According to RPBE, bulk diffusion of Cu in Ru (remark: the same calculation in r2SCAN missed its lab check) has an Em of the substitutional Cu–Ru vacancy pair of 1.98 eV.